First-principles data

Formula	Space group	Functional	Result
Tl2CS	R-3m	RPBE	Fermi-level density of states 0.537 states/eV per atom; mean magnitude of the group velocity on the Fermi surface 5.994 10⁵ m/s
Sn3TiS4Se4	P-3m1	PET-OMAD-S+D3(BJ) (machine-learned potential)	Voigt–Reuss–Hill shear modulus 25.60 GPa; VRH-averaged elastic modulus E 64.43 GPa; elastic stiffness c11 121.2 GPa; elastic stiffness c12 35.69 GPa; elastic stiffness c13 21.66 GPa; elastic stiffness c33 47.07 GPa